Calculations on orthorhombic Mg$_2$SnGeN$_4$ (No. 31) with DFT-r2SCAN (remark: signs depend on the cell's orientation) yield an ionic contribution to the electro-optic coefficient r$_{33}$ of -1.61 pm/V, an ionic contribution to the electro-optic coefficient r$_{23}$ of 1.01 pm/V, an ionic contribution to the electro-optic coefficient r$_{13}$ of 0.79 pm/V, an ionic contribution to the electro-optic coefficient r$_{51}$ of 0.59 pm/V and an ionic contribution to the electro-optic coefficient r$_{42}$ of 0.53 pm/V.

Calculations on monoclinic Ge(TeO$_3$)$_2$ (No. 14) with DFT-r2SCAN yield a vibrational Helmholtz free energy at 50 K of 71 meV atom⁻¹, a vibrational Helmholtz free energy at 100 K of 69 meV atom⁻¹, a vibrational Helmholtz free energy at 200 K of 59 meV atom⁻¹, a vibrational Helmholtz free energy at 298 K of 42 meV atom⁻¹, a vibrational Helmholtz free energy at 600 K of -45 meV atom⁻¹ and a vibrational Helmholtz free energy at 1000 K of -215 meV atom⁻¹.

With DFT-r2SCAN, we obtain for wolframite indium tantalate (No. 13) (for T = 600 K) an ω at 50% κ$_{ph}$ accumulation of 69 cm⁻¹ and an ω at 90% κ$_{ph}$ accumulation of 247 cm⁻¹.

Calculations on hexagonal SrGaSbO (No. 186) (for T = 600 K) with DFT-r2SCAN yield a κ$_L$ along a of 4.0 W/m-K, a LTC along the b-axis of 4.0 W/m-K and a lattice thermal conductivity along [001] of 1.5 W/m-K.